At the MS1 level, hexagonal TiZnAl (No. 194) (uniaxial strain ∥ [1-100]: -1%) shows a calculated band gap Eg of 0.00 eV.
According to PBEsol, cubic perovskite KNbO3 (pressurized to 8 GPa) (remark: doubtful) has a reciprocal of the direction-averaged inverse hole effective mass of 1.399 m₀.
According to r2SCAN, tetragonal TaZnAl2 (No. 119) has a formation energy from the elements of -0.22 eV atom⁻¹.
At the r2SCAN level, Mn4C2PSe (P-6m2) shows an electronic DOS in a window of about ±0.2 eV centered on the Fermi energy of 0.448 states/eV per atom, a spin polarization P close to the Fermi level of 8.42 %, a GH of 74.68 GPa, a Young's modulus (Voigt–Reuss–Hill average) of 185.3 GPa, an elastic modulus C11 of 209.3 GPa and an elastic modulus C12 of 58.56 GPa.